Relaxed structures from a DFT study of interstitial H at the threading edge (a-type) dislocation in AlN (P63mc)

They can include metastable forms and reference structures, such as a clean host or a free molecule. Learned potentials proposed many of the starting structures, and made any amorphous part.

The defect in the perfect supercell (Al336HN336, charge +1), relaxed in r2SCAN:
673
Lattice="17.088 -18.8346 0 20.1949 18.8346 0 0 0 9.9566" pbc="T T T"
Al 32.615 -0.902 0.004
Al 35.782 -1.029 0.065
Al 34.088 1.906 0.067
N 17.064 -17.055 1.868
N 18.632 -14.357 1.879
N 21.742 -14.353 1.88
N 15.53 -14.346 1.887
N 10.872 -11.656 1.885
N 13.98 -11.657 1.885
N 17.087 -11.659 1.883
N 20.191 -11.663 1.881
N 23.299 -11.661 1.881
N 9.32 -8.967 1.883
N 12.427 -8.967 1.883
N 15.535 -8.967 1.882
N 18.641 -8.969 1.881
N 21.747 -8.97 1.881
N 24.854 -8.97 1.881
N 7.767 -6.277 1.882
N 10.874 -6.277 1.882
N 13.981 -6.277 1.881
N 17.089 -6.277 1.881
N 20.196 -6.278 1.881
N 23.302 -6.279 1.881
N 26.409 -6.278 1.883
N 29.517 -6.277 1.884
N 6.214 -3.587 1.883
N 9.32 -3.587 1.881
N 12.428 -3.586 1.881
N 15.535 -3.587 1.881
N 18.642 -3.587 1.881
N 21.75 -3.587 1.881
N 24.857 -3.588 1.883
N 27.964 -3.587 1.885
N 31.072 -3.586 1.889
N 1.554 -0.903 1.887
N 4.66 -0.898 1.883
N 7.766 -0.896 1.881
N 10.874 -0.896 1.881
N 13.981 -0.896 1.881
N 17.089 -0.896 1.881
N 20.196 -0.897 1.881
N 23.304 -0.897 1.882
N 26.411 -0.897 1.885
N 29.52 -0.896 1.889
N 32.628 -0.894 1.897
N 35.738 -0.905 1.919
N 3.096 1.79 1.879
N 6.208 1.793 1.881
N 9.318 1.794 1.881
N 12.426 1.794 1.88
N 15.534 1.794 1.881
N 18.642 1.794 1.881
N 21.749 1.793 1.882
N 24.857 1.793 1.883
N 27.965 1.794 1.886
N 31.073 1.795 1.888
N 34.174 1.805 1.919
N 7.763 4.483 1.881
N 10.872 4.484 1.881
N 13.98 4.484 1.881
N 17.088 4.484 1.881
N 20.195 4.484 1.882
N 23.302 4.484 1.883
N 26.41 4.484 1.884
N 29.516 4.485 1.887
N 32.621 4.489 1.889
N 9.319 7.175 1.881
N 12.426 7.175 1.881
N 15.534 7.175 1.882
N 18.641 7.174 1.882
N 21.748 7.174 1.883
N 24.856 7.174 1.883
N 27.962 7.175 1.884
N 10.874 9.866 1.882
N 13.981 9.866 1.883
N 17.088 9.865 1.884
N 20.195 9.864 1.884
N 23.302 9.863 1.883
N 26.409 9.865 1.883
N 15.536 12.557 1.886
N 18.642 12.555 1.886
N 21.75 12.552 1.885
N 24.856 12.555 1.883
N 17.091 15.249 1.888
N 20.198 15.242 1.889
N 23.303 15.245 1.885
Al 13.976 -15.219 2.499
Al 17.082 -15.24 2.471
Al 20.194 -15.247 2.47
Al 18.64 -12.553 2.471
Al 21.748 -12.556 2.47
Al 12.423 -12.544 2.478
Al 15.534 -12.543 2.476
Al 10.872 -9.859 2.473
Al 13.98 -9.857 2.473
Al 17.089 -9.859 2.472
Al 20.195 -9.864 2.47
Al 23.301 -9.866 2.47
Al 26.408 -9.866 2.471
Al 9.321 -7.172 2.472
Al 12.428 -7.17 2.471
Al 15.535 -7.17 2.471
Al 18.642 -7.172 2.47
Al 21.748 -7.175 2.47
Al 24.855 -7.176 2.471
Al 27.961 -7.177 2.472
Al 4.666 -4.489 2.473
Al 7.77 -4.484 2.471
Al 10.876 -4.482 2.471
Al 13.982 -4.481 2.47
Al 17.089 -4.482 2.47
Al 20.195 -4.483 2.47
Al 23.301 -4.485 2.471
Al 26.407 -4.486 2.473
Al 29.513 -4.487 2.476
Al 3.117 -1.801 2.476
Al 6.219 -1.795 2.472
Al 9.323 -1.793 2.47
Al 12.429 -1.792 2.47
Al 15.535 -1.792 2.47
Al 18.642 -1.793 2.47
Al 21.748 -1.794 2.471
Al 24.854 -1.795 2.473
Al 27.959 -1.795 2.476
Al 31.063 -1.798 2.483
Al 34.166 -1.807 2.496
Al 1.556 0.888 2.47
Al 4.662 0.895 2.471
Al 7.768 0.897 2.47
Al 10.874 0.898 2.47
Al 13.981 0.898 2.47
Al 17.088 0.897 2.47
Al 20.195 0.897 2.471
Al 23.301 0.896 2.472
Al 26.406 0.896 2.474
Al 29.51 0.897 2.478
Al 32.607 0.894 2.496
Al 35.723 0.893 2.503
Al 6.213 3.588 2.47
Al 9.32 3.588 2.47
Al 12.427 3.588 2.47
Al 15.534 3.587 2.47
Al 18.641 3.587 2.471
Al 21.747 3.586 2.471
Al 24.853 3.587 2.473
Al 27.959 3.589 2.475
Al 31.063 3.593 2.479
Al 7.767 6.278 2.47
Al 10.873 6.278 2.47
Al 13.98 6.277 2.471
Al 17.087 6.276 2.471
Al 20.194 6.276 2.472
Al 23.301 6.276 2.472
Al 26.407 6.278 2.473
Al 29.512 6.282 2.475
Al 12.426 8.967 2.471
Al 15.533 8.966 2.472
Al 18.641 8.965 2.473
Al 21.749 8.965 2.473
Al 24.856 8.966 2.473
Al 27.962 8.97 2.473
Al 13.979 11.656 2.474
Al 17.087 11.654 2.475
Al 20.196 11.653 2.475
Al 23.305 11.654 2.474
Al 26.411 11.658 2.472
Al 15.532 14.344 2.478
Al 18.643 14.341 2.479
Al 21.756 14.339 2.478
Al 20.217 17.022 2.499
N 13.979 -15.238 4.387
N 17.085 -15.246 4.368
N 20.191 -15.249 4.37
N 12.427 -12.552 4.376
N 15.534 -12.554 4.375
N 18.639 -12.557 4.37
N 21.746 -12.558 4.37
N 10.874 -9.863 4.373
N 13.981 -9.863 4.373
N 17.088 -9.864 4.371
N 20.194 -9.866 4.37
N 23.301 -9.867 4.37
N 26.408 -9.866 4.371
N 9.321 -7.174 4.371
N 12.428 -7.173 4.371
N 15.535 -7.173 4.371
N 18.642 -7.174 4.37
N 21.748 -7.176 4.37
N 24.856 -7.175 4.371
N 27.963 -7.175 4.372
N 4.662 -4.486 4.373
N 7.768 -4.484 4.371
N 10.874 -4.483 4.37
N 13.981 -4.483 4.37
N 17.089 -4.483 4.37
N 20.196 -4.484 4.37
N 23.303 -4.485 4.371
N 26.41 -4.484 4.373
N 29.518 -4.484 4.375
N 3.108 -1.796 4.375
N 6.214 -1.794 4.371
N 9.32 -1.793 4.37
N 12.427 -1.793 4.37
N 15.535 -1.793 4.37
N 18.642 -1.793 4.37
N 21.75 -1.794 4.371
N 24.857 -1.794 4.372
N 27.965 -1.793 4.375
N 31.072 -1.793 4.382
N 34.175 -1.797 4.388
N 1.552 0.894 4.367
N 4.658 0.896 4.37
N 7.765 0.897 4.37
N 10.873 0.898 4.37
N 13.98 0.898 4.37
N 17.088 0.897 4.37
N 20.195 0.897 4.37
N 23.303 0.897 4.372
N 26.41 0.897 4.374
N 29.518 0.898 4.378
N 32.62 0.897 4.388
N 35.73 0.897 4.399
N 6.21 3.587 4.37
N 9.318 3.588 4.37
N 12.426 3.588 4.37
N 15.534 3.588 4.37
N 18.641 3.587 4.37
N 21.749 3.587 4.371
N 24.856 3.587 4.373
N 27.963 3.587 4.375
N 31.07 3.589 4.379
N 7.765 6.278 4.37
N 10.873 6.278 4.37
N 13.98 6.278 4.37
N 17.087 6.278 4.371
N 20.195 6.278 4.371
N 23.302 6.277 4.372
N 26.41 6.277 4.373
N 29.516 6.279 4.374
N 12.427 8.969 4.371
N 15.534 8.969 4.372
N 18.641 8.968 4.372
N 21.749 8.968 4.372
N 24.856 8.968 4.372
N 27.963 8.969 4.372
N 13.982 11.66 4.373
N 17.088 11.659 4.375
N 20.196 11.658 4.374
N 23.304 11.657 4.373
N 26.41 11.659 4.372
N 18.643 14.349 4.379
N 21.751 14.347 4.376
N 15.536 14.35 4.378
N 20.201 17.034 4.387
Al 17.106 -17.031 4.948
Al 15.536 -14.339 4.966
Al 18.645 -14.344 4.959
Al 21.75 -14.349 4.959
Al 10.87 -11.652 4.963
Al 13.979 -11.651 4.964
Al 17.09 -11.652 4.961
Al 20.196 -11.656 4.959
Al 23.302 -11.659 4.959
Al 9.319 -8.965 4.962
Al 12.427 -8.963 4.962
Al 15.535 -8.963 4.961
Al 18.643 -8.965 4.96
Al 21.749 -8.967 4.959
Al 24.855 -8.969 4.96
Al 7.768 -6.278 4.961
Al 10.875 -6.275 4.96
Al 13.982 -6.274 4.96
Al 17.089 -6.275 4.96
Al 20.196 -6.276 4.96
Al 23.302 -6.278 4.96
Al 26.408 -6.279 4.961
Al 29.514 -6.281 4.963
Al 6.217 -3.589 4.961
Al 9.323 -3.586 4.96
Al 12.429 -3.585 4.959
Al 15.535 -3.585 4.959
Al 18.642 -3.586 4.959
Al 21.749 -3.587 4.96
Al 24.855 -3.588 4.961
Al 27.961 -3.589 4.964
Al 31.067 -3.591 4.967
Al 1.563 -0.901 4.966
Al 4.667 -0.898 4.961
Al 7.77 -0.896 4.96
Al 10.876 -0.896 4.959
Al 13.982 -0.895 4.959
Al 17.088 -0.896 4.959
Al 20.195 -0.897 4.96
Al 23.301 -0.897 4.961
Al 26.407 -0.898 4.963
Al 29.512 -0.898 4.967
Al 32.618 -0.9 4.975
Al 35.734 -0.915 4.959
Al 3.113 1.795 4.959
Al 6.216 1.794 4.959
Al 9.322 1.794 4.959
Al 12.428 1.794 4.959
Al 15.534 1.794 4.959
Al 18.641 1.793 4.96
Al 21.748 1.793 4.96
Al 24.853 1.793 4.962
Al 27.958 1.795 4.965
Al 31.06 1.799 4.97
Al 34.163 1.806 4.959
Al 7.768 4.485 4.959
Al 10.874 4.484 4.959
Al 13.98 4.484 4.959
Al 17.087 4.483 4.96
Al 20.194 4.483 4.96
Al 23.3 4.483 4.961
Al 26.406 4.485 4.963
Al 29.51 4.489 4.965
Al 32.613 4.496 4.97
Al 9.32 7.175 4.959
Al 12.427 7.174 4.96
Al 15.534 7.173 4.96
Al 18.641 7.172 4.961
Al 21.748 7.172 4.961
Al 24.854 7.174 4.962
Al 27.96 7.177 4.963
Al 10.873 9.864 4.96
Al 13.98 9.863 4.962
Al 17.087 9.861 4.962
Al 20.195 9.86 4.962
Al 23.303 9.861 4.962
Al 26.409 9.865 4.962
Al 18.642 12.548 4.965
Al 21.752 12.548 4.963
Al 15.533 12.55 4.964
Al 24.858 12.553 4.962
Al 17.088 15.235 4.97
Al 20.2 15.232 4.97
Al 23.307 15.241 4.964
N 17.11 -17.028 6.853
N 21.745 -14.352 6.859
N 15.535 -14.347 6.866
N 18.639 -14.349 6.861
N 10.872 -11.656 6.863
N 13.98 -11.657 6.863
N 17.088 -11.658 6.861
N 20.193 -11.66 6.86
N 23.3 -11.661 6.859
N 9.32 -8.967 6.861
N 12.427 -8.967 6.861
N 15.535 -8.967 6.861
N 18.642 -8.968 6.86
N 21.748 -8.969 6.859
N 24.855 -8.969 6.86
N 7.767 -6.277 6.861
N 10.874 -6.277 6.86
N 13.981 -6.277 6.86
N 17.089 -6.277 6.859
N 20.196 -6.278 6.859
N 23.302 -6.278 6.86
N 26.41 -6.278 6.861
N 29.517 -6.277 6.863
N 6.214 -3.588 6.861
N 9.321 -3.587 6.86
N 12.428 -3.586 6.859
N 15.535 -3.587 6.859
N 18.642 -3.587 6.859
N 21.75 -3.587 6.86
N 24.857 -3.588 6.861
N 27.965 -3.587 6.864
N 31.073 -3.585 6.867
N 1.556 -0.898 6.866
N 4.661 -0.897 6.861
N 7.767 -0.896 6.859
N 10.874 -0.896 6.859
N 13.981 -0.896 6.859
N 17.089 -0.896 6.859
N 20.196 -0.897 6.86
N 23.304 -0.897 6.861
N 26.412 -0.897 6.863
N 29.52 -0.896 6.867
N 32.631 -0.893 6.878
N 35.738 -0.898 6.864
N 3.106 1.792 6.861
N 6.212 1.793 6.86
N 9.319 1.794 6.859
N 12.427 1.794 6.859
N 15.534 1.794 6.859
N 18.642 1.794 6.859
N 21.749 1.793 6.86
N 24.857 1.793 6.862
N 27.964 1.794 6.865
N 31.071 1.798 6.872
N 34.18 1.801 6.864
N 7.764 4.484 6.859
N 10.872 4.484 6.859
N 13.98 4.484 6.859
N 17.088 4.484 6.86
N 20.195 4.484 6.86
N 23.302 4.483 6.861
N 26.409 4.484 6.863
N 29.515 4.486 6.865
N 32.621 4.489 6.87
N 9.319 7.175 6.859
N 12.427 7.175 6.86
N 15.534 7.175 6.86
N 18.641 7.174 6.861
N 21.749 7.174 6.861
N 24.856 7.174 6.861
N 27.962 7.176 6.862
N 10.874 9.866 6.861
N 13.981 9.866 6.861
N 17.088 9.865 6.862
N 20.195 9.864 6.862
N 23.302 9.863 6.861
N 26.409 9.865 6.861
N 15.536 12.557 6.864
N 18.643 12.554 6.865
N 21.75 12.552 6.863
N 24.856 12.555 6.862
N 17.092 15.245 6.871
N 20.198 15.242 6.869
N 23.303 15.245 6.863
Al 35.759 0.914 7.304
Al 13.978 -15.23 7.45
Al 17.091 -15.231 7.445
Al 20.198 -15.245 7.447
Al 21.749 -12.555 7.448
Al 18.643 -12.549 7.449
Al 17.089 -9.859 7.449
Al 20.196 -9.863 7.449
Al 23.302 -9.865 7.449
Al 26.408 -9.866 7.449
Al 9.321 -7.172 7.45
Al 12.428 -7.17 7.45
Al 15.535 -7.17 7.449
Al 18.642 -7.171 7.449
Al 21.749 -7.174 7.449
Al 24.855 -7.175 7.449
Al 7.77 -4.484 7.449
Al 10.876 -4.482 7.449
Al 13.982 -4.481 7.449
Al 17.089 -4.482 7.448
Al 20.195 -4.483 7.449
Al 23.302 -4.484 7.449
Al 6.219 -1.796 7.449
Al 9.323 -1.793 7.449
Al 12.429 -1.792 7.448
Al 15.535 -1.792 7.448
Al 18.642 -1.793 7.448
Al 21.748 -1.794 7.449
Al 34.178 -1.805 7.448
Al 1.568 0.892 7.445
Al 4.666 0.895 7.449
Al 7.77 0.897 7.448
Al 10.875 0.898 7.448
Al 13.981 0.898 7.448
Al 17.088 0.897 7.448
Al 20.195 0.897 7.449
Al 32.615 0.904 7.448
Al 6.215 3.588 7.448
Al 9.321 3.588 7.448
Al 12.427 3.588 7.448
Al 15.534 3.587 7.449
Al 18.641 3.586 7.449
Al 21.747 3.586 7.45
Al 7.767 6.278 7.448
Al 10.874 6.278 7.449
Al 13.98 6.277 7.449
Al 17.087 6.276 7.449
Al 20.194 6.276 7.45
Al 12.427 8.967 7.45
Al 20.207 17.029 7.45
Al 12.424 -12.544 7.452
Al 15.534 -12.543 7.451
Al 10.872 -9.859 7.451
Al 13.981 -9.857 7.451
Al 27.961 -7.176 7.451
Al 4.666 -4.489 7.451
Al 26.408 -4.485 7.451
Al 29.514 -4.487 7.453
Al 3.117 -1.8 7.451
Al 24.854 -1.794 7.451
Al 27.96 -1.795 7.453
Al 31.067 -1.796 7.458
Al 23.301 0.896 7.45
Al 26.406 0.896 7.452
Al 29.51 0.896 7.455
Al 24.853 3.587 7.451
Al 27.959 3.589 7.453
Al 31.063 3.596 7.457
Al 23.301 6.276 7.451
Al 26.407 6.278 7.451
Al 29.512 6.283 7.453
Al 15.533 8.966 7.451
Al 18.641 8.965 7.451
Al 21.749 8.965 7.451
Al 24.856 8.966 7.451
Al 27.962 8.97 7.451
Al 13.979 11.656 7.452
Al 17.087 11.654 7.453
Al 20.197 11.653 7.452
Al 23.305 11.654 7.451
Al 26.411 11.658 7.45
Al 15.532 14.344 7.455
Al 18.645 14.34 7.456
Al 21.757 14.34 7.452
H 34.777 0.351 9.035
N 17.064 -15.266 9.35
N 20.183 -15.253 9.348
N 18.634 -12.563 9.349
N 21.743 -12.56 9.348
N 17.088 -9.863 9.349
N 20.193 -9.868 9.349
N 23.3 -9.867 9.348
N 26.408 -9.866 9.349
N 9.321 -7.173 9.35
N 12.428 -7.172 9.349
N 15.535 -7.173 9.349
N 18.642 -7.174 9.348
N 21.748 -7.176 9.349
N 24.855 -7.176 9.349
N 7.769 -4.484 9.349
N 10.875 -4.483 9.349
N 13.982 -4.482 9.348
N 17.089 -4.483 9.348
N 20.196 -4.484 9.348
N 23.303 -4.485 9.349
N 6.215 -1.794 9.349
N 9.321 -1.793 9.348
N 12.427 -1.792 9.348
N 15.535 -1.792 9.348
N 18.642 -1.793 9.348
N 21.75 -1.794 9.349
N 35.642 0.845 9.315
N 1.524 0.886 9.35
N 4.65 0.894 9.349
N 7.763 0.897 9.348
N 10.872 0.898 9.348
N 13.98 0.898 9.348
N 17.088 0.897 9.348
N 20.196 0.897 9.349
N 6.208 3.586 9.348
N 9.317 3.588 9.348
N 12.426 3.588 9.348
N 15.534 3.588 9.348
N 18.641 3.587 9.349
N 21.749 3.587 9.35
N 7.764 6.277 9.348
N 10.872 6.278 9.348
N 13.98 6.278 9.349
N 17.087 6.278 9.349
N 20.195 6.278 9.35
N 12.427 8.969 9.35
N 13.974 -15.216 9.356
N 12.425 -12.542 9.352
N 15.534 -12.55 9.351
N 10.873 -9.86 9.351
N 13.981 -9.861 9.35
N 27.963 -7.175 9.351
N 4.664 -4.487 9.351
N 26.41 -4.484 9.351
N 29.518 -4.483 9.353
N 3.112 -1.798 9.351
N 24.857 -1.794 9.351
N 27.966 -1.793 9.353
N 31.077 -1.79 9.359
N 34.196 -1.779 9.363
N 23.303 0.896 9.35
N 26.411 0.896 9.352
N 29.52 0.896 9.355
N 32.647 0.906 9.363
N 24.857 3.587 9.351
N 27.964 3.587 9.353
N 31.072 3.59 9.358
N 23.303 6.277 9.35
N 26.41 6.277 9.351
N 29.516 6.279 9.353
N 15.534 8.969 9.35
N 18.641 8.968 9.351
N 21.749 8.967 9.351
N 24.857 8.967 9.35
N 27.963 8.969 9.351
N 13.982 11.661 9.352
N 17.088 11.66 9.353
N 20.196 11.658 9.353
N 23.306 11.655 9.351
N 26.411 11.659 9.35
N 21.759 14.34 9.352
N 15.536 14.353 9.355
N 18.644 14.35 9.358
N 20.218 17.018 9.356
Al 17.109 -17.028 9.949
Al 21.747 -14.351 9.937
Al 15.531 -14.325 9.948
Al 18.64 -14.349 9.938
Al 20.194 -11.659 9.938
Al 23.301 -11.66 9.937
Al 10.867 -11.647 9.942
Al 13.979 -11.646 9.942
Al 17.089 -11.65 9.94
Al 9.319 -8.964 9.94
Al 12.427 -8.962 9.94
Al 15.535 -8.962 9.939
Al 18.643 -8.964 9.938
Al 21.748 -8.969 9.938
Al 24.855 -8.97 9.938
Al 7.769 -6.277 9.939
Al 10.875 -6.275 9.939
Al 13.982 -6.274 9.938
Al 17.089 -6.274 9.938
Al 20.196 -6.276 9.938
Al 23.302 -6.278 9.938
Al 26.408 -6.279 9.939
Al 29.514 -6.28 9.941
Al 6.219 -3.589 9.939
Al 9.323 -3.586 9.938
Al 12.429 -3.585 9.938
Al 15.536 -3.585 9.937
Al 18.642 -3.586 9.938
Al 21.749 -3.587 9.938
Al 24.855 -3.588 9.94
Al 27.96 -3.589 9.942
Al 31.066 -3.591 9.946
Al 1.572 -0.912 9.948
Al 4.668 -0.9 9.94
Al 7.771 -0.897 9.938
Al 10.876 -0.896 9.937
Al 13.982 -0.895 9.937
Al 17.088 -0.896 9.937
Al 20.195 -0.897 9.938
Al 23.301 -0.897 9.939
Al 26.407 -0.898 9.941
Al 29.512 -0.899 9.946
Al 3.106 1.793 9.938
Al 6.213 1.794 9.938
Al 9.32 1.794 9.937
Al 12.428 1.794 9.937
Al 15.534 1.794 9.937
Al 18.641 1.793 9.938
Al 21.748 1.793 9.939
Al 24.854 1.793 9.94
Al 27.958 1.794 9.943
Al 31.055 1.799 9.946
Al 7.766 4.484 9.937
Al 10.873 4.484 9.937
Al 13.98 4.484 9.938
Al 17.087 4.483 9.938
Al 20.194 4.483 9.939
Al 23.301 4.483 9.939
Al 26.406 4.484 9.941
Al 29.509 4.489 9.944
Al 32.603 4.517 9.947
Al 9.32 7.175 9.938
Al 12.427 7.174 9.938
Al 15.534 7.173 9.939
Al 18.641 7.172 9.939
Al 21.748 7.172 9.939
Al 24.855 7.173 9.94
Al 27.959 7.177 9.941
Al 10.873 9.865 9.939
Al 13.98 9.863 9.94
Al 17.087 9.861 9.941
Al 20.195 9.86 9.941
Al 23.304 9.86 9.94
Al 26.409 9.865 9.94
Al 18.642 12.546 9.944
Al 21.755 12.543 9.942
Al 15.533 12.551 9.943
Al 24.859 12.552 9.94
Al 17.086 15.231 9.946
Al 20.213 15.213 9.947
Al 23.311 15.239 9.942
